First-principles data

| Compound | Symmetry | System | Functional | Remark | Calculated band-gap energy [eV] |
|---|---|---|---|---|---|
| tetragonal Co4LaCaAs4 | P4/mmm, no. 123 | - | PBEsol | - | 0.00 |
| InGaAl3Sb5 | Imm2 | (010) surface, 6.6 Å film | HSE06 | - | 0.46 |
| trigonal Zn2Ag2MgSr | P-3m1, no. 164 | - | HSE06 | - | 0.00 |
| orthorhombic Al3PtTi2 | Cmmm, no. 65 | - | r2SCAN+SOC | - | 0.00 |
| monoclinic Hg2CdAg3P3S12 | C2, no. 5 | - | HSE06 | - | 2.62 |
| rhombohedral GaCr2N(11-20) slab | R3m, no. 160 | thickness t = 4.2 Å | GAM | doubtful | 0.00 |
| Ru2Co5 | - | (0001) film, about 14 Å thick ({111} on the underlying cubic axes), with Fe for the outermost Ru | HISS | - | 0.00 |
| orthorhombic Al4PtCa(110) slab | Cmcm, no. 63 | thickness t = 12.1 Å | r2SCAN+SOC | - | 0.00 |
| MgCd2STe2 | Cm | - | HSE06 | - | 1.86 |
| Hf4S4Te3Se | - | isolated sheet | HSE06 | - | 0.75 |
| tetragonal CuScY(110) slab | I4mm, no. 107 | thickness t = 7.0 Å | HSE06 | - | 0.00 |
| triclinic InSeO3F(001) slab | P-1, no. 2 | thickness t = 13.1 Å | WC | - | 2.96 |